First-principles data

Within DFT-PBEsol, Rh2As (space group Pnma) is found to have a shear modulus of 50 GPa and a Young's modulus of 140 GPa.

BHfRh3 (space group Pm-3m) was studied in DFT-PBEsol, where its shear modulus equals 114 GPa and its Young's modulus equals 296 GPa.

Ge2TeSe (space group R-3m) was studied in DFT (r2SCAN), where its shear modulus equals 47 GPa and its Young's modulus equals 110 GPa.

Be2MnSi (space group R3m) was studied in DFT (r2SCAN), where its shear modulus equals 94 GPa and its Young's modulus equals 218 GPa.

AlRu4Si3 (space group I4/mmm) was studied in DFT (r2SCAN), where its shear modulus equals 126 GPa and its Young's modulus equals 326 GPa.

Within DFT (r2SCAN), Sc3Te4 (space group I4/mmm) is found to have a shear modulus of 37 GPa and a Young's modulus of 90 GPa.

Within DFT-PBEsol, W (space group Pm-3n) is found to have a shear modulus of 143 GPa and a Young's modulus of 374 GPa. Experimentally, W (Im-3m) has a shear modulus of 151.4 GPa (single crystal, maximum over crystal directions) and a Young's modulus of 411 GPa (isotropic).

Within DFT (r2SCAN), Mo17N36Ru (space group Cm) is found to have a shear modulus of 207 GPa and a Young's modulus of 517 GPa.

Within DFT (r2SCAN), Al24O48VY7 (space group P1) is found to have a shear modulus of 88 GPa and a Young's modulus of 224 GPa.

hR24-tungsten triboride was studied in DFT (r2SCAN), where its shear modulus equals 254 GPa and its Young's modulus equals 595 GPa.

GeHgSe (space group Imm2) was studied in r2SCAN+rVV10, where its shear modulus equals 12 GPa and its Young's modulus equals 34 GPa.

Li6CdPb (space group R-3m) was studied in r2SCAN+rVV10, where its shear modulus equals 17 GPa and its Young's modulus equals 41 GPa.

Within r2SCAN+rVV10, S2SnTa (space group P6_3/mmc) is found to have a shear modulus of 33 GPa and a Young's modulus of 87 GPa.

Pd5SiTi (space group P4/mmm) was studied in DFT (r2SCAN), where its shear modulus equals 77 GPa and its Young's modulus equals 203 GPa.

InLiO4Si (space group Pnma) was studied in DFT (r2SCAN), where its shear modulus equals 64 GPa and its Young's modulus equals 161 GPa.

Within DFT (r2SCAN), ScFeGa3 (space group Pm-3m) is found to have a shear modulus of 57 GPa and a Young's modulus of 143 GPa.

Fe8TaZr3 (space group R3m) was studied in DFT (r2SCAN), where its shear modulus equals 91 GPa and its Young's modulus equals 226 GPa.

Within r2SCAN+U, BMn3O5 (space group Pbam) is found to have a shear modulus of 53 GPa and a Young's modulus of 143 GPa.

Within DFT (r2SCAN), Re2Y (space group P6_3/mmc) (no spin) is found to have a shear modulus of 53.2 GPa and a Young's modulus of 147 GPa.

GaPt3Sc4 (space group R-3m) was studied in DFT (r2SCAN), where its shear modulus equals 41 GPa and its Young's modulus equals 111 GPa.

Within DFT (r2SCAN), C2MgO6Sr (space group R-3c) is found to have a shear modulus of 32 GPa and a Young's modulus of 86 GPa.

Within r2SCAN+rVV10, vysotskite (palladium sulfide) is found to have a shear modulus of 35 GPa and a Young's modulus of 97 GPa.

Al5NbRu6 (space group Immm) was studied in DFT (r2SCAN), where its shear modulus equals 117 GPa and its Young's modulus equals 299 GPa.

Within DFT (r2SCAN), Cr5Mo4 (space group I4/mmm) is found to have a shear modulus of 114 GPa and a Young's modulus of 278 GPa.

Pb2BrCl3 (space group C2/m) was studied in r2SCAN+rVV10, where its shear modulus equals 5 GPa and its Young's modulus equals 14 GPa.

Ca3Cl2O4Si (space group P2_1/c) was studied in DFT (r2SCAN), where its shear modulus equals 30 GPa and its Young's modulus equals 74 GPa.

aluminum monoselenide (space group R3m) was studied in DFT (r2SCAN), where its shear modulus equals 14 GPa and its Young's modulus equals 35 GPa.

AlCo8 (space group I4/mmm) was studied in DFT (r2SCAN), where its shear modulus equals 92 GPa and its Young's modulus equals 239 GPa.

Within DFT (r2SCAN), Ti6O2N3 (space group C2/m) is found to have a shear modulus of 124 GPa and a Young's modulus of 316 GPa.

calcium zirconium borate (space group R-3) was studied in r2SCAN+rVV10, where its shear modulus equals 60 GPa and its Young's modulus equals 155 GPa.

Gd3InO6 (space group R-3) was studied in DFT (r2SCAN), where its shear modulus equals 55 GPa and its Young's modulus equals 147 GPa.

antifluorite rubidium telluride was studied in DFT (r2SCAN), where its shear modulus equals 5 GPa and its Young's modulus equals 14 GPa.